We ran GGA-PBE on Hf2TiC3 (space group P-3m1) (-1.5% biaxial strain in the (0001) plane) and found that its strain normal to the (0001) plane is 0.806 %.
We ran GGA-PBEsol on Mg2LaNi9 (space group R-3m) (+0.5% biaxial strain in the (0001) plane) and found that its strain normal to the (0001) plane is -0.322 %.
When CdCl2 (space group R-3m) (under biaxial strain of -1.5% in the (0001) plane) is calculated with r2SCAN+D3(BJ), the strain normal to the (0001) plane is 1.535 %.
We ran GGA-PBEsol on AlBN2 (space group P3m1) (under biaxial strain of +1% in the (0001) plane) and found that its strain normal to the (0001) plane is -0.363 %.
We ran GGA-PBE on Sn3Si5 (space group R3m) (under biaxial strain of +2% in the (0001) plane) and found that its strain normal to the (0001) plane is -0.814 %.
When Cd2BaCSe (space group P3m1) (under biaxial strain of +1% in the (0001) plane) is calculated with GGA-PBE, the strain normal to the (0001) plane is -0.688 %.
We ran GGA-PBEsol on YSc2N3 (space group P-3m1) (under biaxial strain of -0.5% in the (0001) plane) and found that its strain normal to the (0001) plane is 0.240 %.
We ran GGA-PBEsol on beta-Ge3N4 (space group P63/m) (under biaxial strain of +1.2% in the (0001) plane) and found that its strain normal to the (0001) plane is -0.554 %.
We ran LDA on pyrargyrite Ag3SbS3 (space group R3c) (under biaxial strain of -2.4% in the (0001) plane) and found that its strain normal to the (0001) plane is 4.235 %.
When HgCd3Te4 (space group P3m1) (under biaxial strain of +0.5% in the (0001) plane) is calculated with GGA-PBEsol, the strain normal to the (0001) plane is -0.385 %.
We ran GGA-PBE on Zn2SSe (space group P3m1) (under biaxial strain of -0.5% in the (0001) plane) and found that its strain normal to the (0001) plane is 0.283 %.
We ran GGA-PBEsol on wurtzite GaSb (space group P63mc) (under biaxial strain of -1% in the (0001) plane) and found that its strain normal to the (0001) plane is 0.363 %.
We ran GGA-PBE on AlGaAsSb (space group P3m1) (under biaxial strain of +1.6% in the (0001) plane) and found that its strain normal to the (0001) plane is -0.614 %.
We ran GGA-PBE on GdAgS2 (space group R3m) (-3.6% biaxial strain in the (0001) plane) and found that its strain normal to the (0001) plane is 5.083 %.
When Ga4InN5 (space group R-3m) (+1% biaxial strain in the (0001) plane) is calculated with GGA-PBEsol, the strain normal to the (0001) plane is -0.383 %.
When CdPb3S4 (space group R-3m) (under biaxial strain of +2% in the (0001) plane) is calculated with GGA-PBE, the strain normal to the (0001) plane is -2.011 %.
We ran GGA-PBEsol on β-MoSi2 (space group P6222) (under biaxial strain of +1.2% in the (0001) plane) and found that its strain normal to the (0001) plane is -0.691 %.
When HgCdSSe (space group R3m) (under biaxial strain of -1.5% in the (0001) plane) is calculated with GGA-PBEsol, the strain normal to the (0001) plane is 1.375 %.
We ran GGA-PBE on YLuAl2O6 (space group P-3m1) (-1.6% biaxial strain in the (0001) plane) and found that its strain normal to the (0001) plane is 1.682 %.
We ran PBE+D3(BJ) on MoWS3Te (space group P3m1) (under biaxial strain of +1.5% in the (0001) plane) and found that its strain normal to the (0001) plane is -0.512 %.
When Sb2Te3 (space group R-3m) (under biaxial strain of -1% in the (0001) plane) is calculated with PBE+D3(BJ), the strain normal to the (0001) plane is 1.063 %.
When NbMnAs2 (space group P-3m1) (under biaxial strain of +2% in the (0001) plane) is calculated with GGA-PBEsol, the strain normal to the (0001) plane is -2.240 %.
When gray antimony (Sb) (under biaxial strain of +1% in the (0001) plane) is calculated with GGA-PBE, the strain normal to the (0001) plane is -1.074 %.
When rhombohedral NbKO3 (space group R3m) (under biaxial strain of +1% in the (0001) plane) is calculated with GGA-PBE, the strain normal to the (0001) plane is -0.411 %.
When theta-TaN (space group P-6m2) (-1.2% biaxial strain in the (0001) plane) is calculated with GGA-PBEsol, the strain normal to the (0001) plane is 0.461 %.
When In3GaZn2O8 (space group R-3m) (under biaxial strain of +1.2% in the (0001) plane) is calculated with r²SCAN, the strain normal to the (0001) plane is -0.903 %.
We ran GGA-PBEsol on LaBiAl2O6 (space group R32) (+2% biaxial strain in the (0001) plane) and found that its strain normal to the (0001) plane is -1.011 %.
We ran LDA on ZnMg2O3 (space group P3m1) (under biaxial strain of +0.8% in the (0001) plane) and found that its strain normal to the (0001) plane is -1.140 %.
When Al2PAs (space group R3m) (under biaxial strain of +1.5% in the (0001) plane) is calculated with GGA-PBEsol, the strain normal to the (0001) plane is -0.803 %.
We ran GGA-PBEsol on MgGaInO4 (space group R3m) (under biaxial strain of +3% in the (0001) plane) and found that its strain normal to the (0001) plane is -2.694 %.
We ran GGA-PBEsol on SnSi4 (space group R3m) (under biaxial strain of +2.4% in the (0001) plane) and found that its strain normal to the (0001) plane is -1.053 %.
We ran GGA-PBEsol on InSc4N5 (space group R-3m) (under biaxial strain of +3% in the (0001) plane) and found that its strain normal to the (0001) plane is -1.477 %.